Computed values

Task: estimate the r2SCAN with a full core hole result for an O atom (of a hydroxyl; neighbours In at 2.09 Å (which has 5 O), In at 2.14 Å (6 O), In at 2.52 Å (7 O); H at 0.996 Å; 1.0 Å from the defect) at interstitial H (charge +1; as a hydroxyl; nearest metals Zn at 2.5 Å, In at 2.6 Å, In at 2.6 Å, In at 2.7 Å and Ga at 2.9 Å) in low-density amorphous structure of InGaZnO4 at 5.53 grams per cubic centimetre (1 eV broadening, energy scale calibrated to ZnO's measured peak) (remark: such values missed their lab check; a learned potential made the glass).
Answer: O K-edge XANES onset energy at σ = 0.25 Mb 532.81 eV, normalized first moment of the O K-edge XAS spectrum over 528–548 eV 539.62 eV, O K-edge XAS peak position (1st of 2 peaks) 534.1 eV and position of the 2nd of 2 oxygen K-edge absorption peaks 539.9 eV